Compound, Case, Theory, Remark, Transition level above valence band of In0.5Ga0.5As (+1/0) [eV], Transition level above valence band of In0.5Ga0.5As (0/-1) [eV]
As vacancy near the Al₂O₃/cation-terminated In₀.₅Ga₀.₅As(001) interface, "interface 2: lower cation-terminated In₀.₅Ga₀.₅As(001) against Al₂O₃, depth in In₀.₅Ga₀.₅As: 7.9 Å, nearest neighbors of site: 2 Ga + 2 In", TASK, one site in one model; a metastable level in HSE06; the same calculation in HSE06 missed its lab check, 0.63, 0.60